Computed values

crystal; case; method; remark; harmonic Gibbs free energy of adsorption at 10 Pa and 200 °C [eV]; harmonic Gibbs free energy of adsorption at 10 Pa and 300 °C [eV]; harmonic Gibbs free energy of adsorption at 10 Pa and 400 °C [eV]
Rh(cod)Cp adsorbed on Rh(100); cod: 1,5-cyclooctadiene; r²SCAN+rVV10//rev-vdW-DF2; the same calculation in rev-vdW-DF2 missed its lab check on binding energies; -1.09; -0.82; -0.55
CH₃I on the Sc/Si-terminated ScSi(010) surface (c < a < b setting); -; RPBE//rev-vdW-DF2; the same calculation in rev-vdW-DF2 missed its lab check on binding energies; 0.72; 0.94; 1.15
CO on the Al-terminated (100) surface of NiAl; -; optB88-vdW//rev-vdW-DF2; the same calculation in rev-vdW-DF2 missed its lab check on binding energies; -0.61; -0.35; -0.10
C₆H₆ adsorbed on the (110) facet of tetragonal-phase MoSi₂ terminated by molybdenum and silicon; -; optB88-vdW//rev-vdW-DF2; the same calculation in rev-vdW-DF2 missed its lab check on binding energies; 0.31; 0.54; 0.76
CH₃CH(CH₃)NC(CH₃)NC(CH₃)CH₃ on the (101) face of Al/Cu-terminated θ-CuAl₂; -; rev-vdW-DF2; this method missed its lab check on binding energies; -0.65; -0.32; 0.01
AlH(N(CH3)2)2 adsorbed on Al-terminated D023-ZrAl3(110); -; optB88-vdW//rev-vdW-DF2; the same calculation in rev-vdW-DF2 missed its lab check on binding energies; -1.46; -1.14; -0.83
atomic fluorine adsorbed on CoSi₂(110) exposing both Co and Si atoms; -; r²SCAN+rVV10//rev-vdW-DF2; the same calculation in rev-vdW-DF2 missed its lab check on binding energies; -3.97; -3.76; -3.55
Al(N(CH3)2)2I adsorbed on Al/Cu-terminated η2-CuAl(001) (axes b < c < a); -; rev-vdW-DF2; this method missed its lab check on binding energies; -1.61; -1.28; -0.95
SiBr₃I adsorbed on the Si-terminated HfSi(210) surface (b < c < a); -; optB88-vdW//rev-vdW-DF2; "the same calculation in rev-vdW-DF2 missed its lab check on binding energies; an adsorbate has partly split; a pose with a barely broken bond is lower; some starts fell apart, so it may be short-lived"; -1.45; -1.21; -0.97
SiH3OCH(CH3)2 adsorbed on Si/Ti-terminated C54-TiSi2(131) (axes a < b < c); -; r²SCAN+rVV10//rev-vdW-DF2; "the same calculation in rev-vdW-DF2 missed its lab check on binding energies; some starts fell apart, so it may be short-lived"; -0.64; -0.36; -0.08
HfBr₄(ads) on HfN(100) with Hf/N termination; -; rev-vdW-DF2; this method missed its lab check on binding energies; -3.03; -2.75; -2.46
CHCCCH(ads) on RuAl(110) with Al/Ru termination; -; optB88-vdW//rev-vdW-DF2; the same calculation in rev-vdW-DF2 missed its lab check on binding energies; -2.47; -2.18; -1.89
Al(CH₂CHCH₂)(CH₃)₂ on the Al-terminated (101̄1) surface of Ni₂Al₃; -; r²SCAN+rVV10//rev-vdW-DF2; the same calculation in rev-vdW-DF2 missed its lab check on binding energies; -0.96; -0.66; -0.36